First-principles data

r²SCAN+rVV10 predicts that Ba2MgAs2 (Cmc21) (at 300 K) has a lattice thermal conductivity along the a axis within a single 100 nm grain of 1.9 W m-1 K-1, a lattice thermal conductivity along the b axis within a single 100 nm grain of 0.86 W m-1 K-1 and a c-axis κ_ph within one 100 nm crystallite of 1.3 W m-1 K-1.

r²SCAN gives RhVO4 (#63) (at 600 K) a lattice thermal conductivity along the a axis within a single 100 nm grain of 7.7 W m-1 K-1, a lattice thermal conductivity along the b axis within a single 100 nm grain of 7.4 W m-1 K-1 and a c-axis κ_ph within one 100 nm crystallite of 11 W m-1 K-1.

r²SCAN predicts that CaCuN (#131) (at 300 K) has a lattice thermal conductivity along the a axis within a single 100 nm grain of 12 W m-1 K-1, a lattice thermal conductivity along the b axis within a single 100 nm grain of 12 W m-1 K-1 and a c-axis κ_ph within one 100 nm crystallite of 4.2 W m-1 K-1.

r²SCAN gives Ba3Cu3Sc4O12 (#140) (at 300 K) a lattice thermal conductivity along the a axis within a single 100 nm grain of 1.7 W m-1 K-1, a lattice thermal conductivity along the b axis within a single 100 nm grain of 1.7 W m-1 K-1 and a c-axis κ_ph within one 100 nm crystallite of 2.4 W m-1 K-1.

r²SCAN predicts that YAsO3 (R3m) (at 300 K) has a lattice thermal conductivity along the a axis within a single 100 nm grain of 5.2 W m-1 K-1, a lattice thermal conductivity along the b axis within a single 100 nm grain of 5.2 W m-1 K-1 and a c-axis κ_ph within one 100 nm crystallite of 3.1 W m-1 K-1.

r²SCAN predicts that LaBiO3 (#62) (at 300 K) has a lattice thermal conductivity along the a axis within a single 100 nm grain of 2.6 W m-1 K-1, a lattice thermal conductivity along the b axis within a single 100 nm grain of 2.9 W m-1 K-1 and a c-axis κ_ph within one 100 nm crystallite of 2.6 W m-1 K-1.

r²SCAN+rVV10 predicts that BaAgAs (#194) (at 300 K) has a lattice thermal conductivity along the a axis within a single 100 nm grain of 2.6 W m-1 K-1, a lattice thermal conductivity along the b axis within a single 100 nm grain of 2.6 W m-1 K-1 and a c-axis κ_ph within one 100 nm crystallite of 2.0 W m-1 K-1.

r²SCAN predicts that LaAsO4 (I41/a) (at 300 K) has a lattice thermal conductivity along the a axis within a single 100 nm grain of 4.9 W m-1 K-1, a lattice thermal conductivity along the b axis within a single 100 nm grain of 4.9 W m-1 K-1 and a c-axis κ_ph within one 100 nm crystallite of 3.6 W m-1 K-1.

r²SCAN+rVV10 gives Ba4ZrAs4 (#137) (at 300 K) a lattice thermal conductivity along the a axis within a single 100 nm grain of 0.97 W m-1 K-1, a lattice thermal conductivity along the b axis within a single 100 nm grain of 0.97 W m-1 K-1 and a c-axis κ_ph within one 100 nm crystallite of 0.87 W m-1 K-1.

r²SCAN gives RbZnBP2O8 (#2) (at 300 K) a lattice thermal conductivity along the a axis within a single 100 nm grain of 1.6 W m-1 K-1, a lattice thermal conductivity along the b axis within a single 100 nm grain of 0.94 W m-1 K-1 and a c-axis κ_ph within one 100 nm crystallite of 1.2 W m-1 K-1.

r²SCAN+U predicts that Ca3NiMnO6 (#167) (at 600 K) has a lattice thermal conductivity along the a axis within a single 100 nm grain of 2.1 W m-1 K-1, a lattice thermal conductivity along the b axis within a single 100 nm grain of 2.1 W m-1 K-1 and a c-axis κ_ph within one 100 nm crystallite of 3.1 W m-1 K-1.

r²SCAN gives Dy2Cu(SO4)2(TeO3)2 (#2) (at 600 K) a lattice thermal conductivity along the a axis within a single 100 nm grain of 1.4 W m-1 K-1, a lattice thermal conductivity along the b axis within a single 100 nm grain of 0.99 W m-1 K-1 and a c-axis κ_ph within one 100 nm crystallite of 1.1 W m-1 K-1.

r²SCAN+U predicts that Cs3MnO3 (#2) (at 300 K) has a lattice thermal conductivity along the a axis within a single 100 nm grain of 0.78 W m-1 K-1, a lattice thermal conductivity along the b axis within a single 100 nm grain of 0.70 W m-1 K-1 and a c-axis κ_ph within one 100 nm crystallite of 0.72 W m-1 K-1.

r²SCAN predicts that SrBiSbO6 (#163) (at 600 K) has a lattice thermal conductivity along the a axis within a single 100 nm grain of 3.1 W m-1 K-1, a lattice thermal conductivity along the b axis within a single 100 nm grain of 3.1 W m-1 K-1 and a c-axis κ_ph within one 100 nm crystallite of 1.4 W m-1 K-1.

r²SCAN+U gives FeVF6 (#148) (at 600 K) a lattice thermal conductivity along the a axis within a single 100 nm grain of 3.2 W m-1 K-1, a lattice thermal conductivity along the b axis within a single 100 nm grain of 3.2 W m-1 K-1 and a c-axis κ_ph within one 100 nm crystallite of 4.2 W m-1 K-1.

r²SCAN predicts that α-Hf2O(PO4)2 (at 600 K) has a lattice thermal conductivity along the a axis within a single 100 nm grain of 1.8 W m-1 K-1, a lattice thermal conductivity along the b axis within a single 100 nm grain of 3.5 W m-1 K-1 and a c-axis κ_ph within one 100 nm crystallite of 1.3 W m-1 K-1.

r²SCAN+U gives CeOCl (#129) (at 300 K) a lattice thermal conductivity along the a axis within a single 100 nm grain of 5.3 W m-1 K-1, a lattice thermal conductivity along the b axis within a single 100 nm grain of 5.3 W m-1 K-1 and a c-axis κ_ph within one 100 nm crystallite of 1.5 W m-1 K-1.

r²SCAN+rVV10 predicts that β-ZrNI (at 300 K) has a lattice thermal conductivity along the a axis within a single 100 nm grain of 9.4 W m-1 K-1, a lattice thermal conductivity along the b axis within a single 100 nm grain of 9.4 W m-1 K-1 and a c-axis κ_ph within one 100 nm crystallite of 0.50 W m-1 K-1.

r²SCAN predicts that LuGaO3 (P63cm) (at 300 K) has a lattice thermal conductivity along the a axis within a single 100 nm grain of 6.8 W m-1 K-1, a lattice thermal conductivity along the b axis within a single 100 nm grain of 6.8 W m-1 K-1 and a c-axis κ_ph within one 100 nm crystallite of 6.5 W m-1 K-1.

r²SCAN+U predicts that Y2MnCrO6 (P21/c) (at 300 K) has a lattice thermal conductivity along the a axis within a single 100 nm grain of 4.9 W m-1 K-1, a lattice thermal conductivity along the b axis within a single 100 nm grain of 5.0 W m-1 K-1 and a c-axis κ_ph within one 100 nm crystallite of 4.8 W m-1 K-1.

r²SCAN gives CaYbH2Cl2 (#99) (at 600 K) a lattice thermal conductivity along the a axis within a single 100 nm grain of 1.5 W m-1 K-1, a lattice thermal conductivity along the b axis within a single 100 nm grain of 1.5 W m-1 K-1 and a c-axis κ_ph within one 100 nm crystallite of 0.50 W m-1 K-1.

r²SCAN predicts that SrBi3CuS6 (#26) (at 300 K) has a lattice thermal conductivity along the a axis within a single 100 nm grain of 1.2 W m-1 K-1, a lattice thermal conductivity along the b axis within a single 100 nm grain of 0.63 W m-1 K-1 and a c-axis κ_ph within one 100 nm crystallite of 0.44 W m-1 K-1.

r²SCAN+U predicts that CrNb2O6 (#15) (at 600 K) has a lattice thermal conductivity along the a axis within a single 100 nm grain of 1.9 W m-1 K-1, a lattice thermal conductivity along the b axis within a single 100 nm grain of 2.2 W m-1 K-1 and a c-axis κ_ph within one 100 nm crystallite of 3.7 W m-1 K-1.

r²SCAN gives double perovskite Sr2YOsO6 (at 300 K) a lattice thermal conductivity along the a axis within a single 100 nm grain of 2.5 W m-1 K-1, a lattice thermal conductivity along the b axis within a single 100 nm grain of 2.4 W m-1 K-1 and a c-axis κ_ph within one 100 nm crystallite of 2.6 W m-1 K-1.